Compound & Space group & System & Functional & Density of states within about 0.4 eV of the Fermi level [states/eV per atom] \\
\hline
K-In-Ga compound KIn₂Ga₂ & I4/mmm, tetragonal & Al substituting for Ga, 10% Al & DFT-PBEsol & 0.308 \\
TiMoN₂ (titanium molybdenum nitride) & P3m1, trigonal & In substituting for Mo (site 2 of 2), 1 in 8 & DFT (LDA) & 0.517 \\